Formula; System; Method; Remark; Adsorption energy before reaction (negative if bound) [eV]; Reaction energy (from the separated reactants to the separated products, at the best site found) [eV]
α-Al2O3(0001) hydroxylated to 15.3 bridging OH/nm²; reaction O-H* + Ti(C5Me5)(OMe)3 → O-Ti(C5Me5)(OMe)2* + MeOH (first ligand exchange), calculated in a cell of 1.37 square nanometers; HSE06-D3(BJ)//r²SCAN+rVV10; not checked against measurements; -1.20; -0.35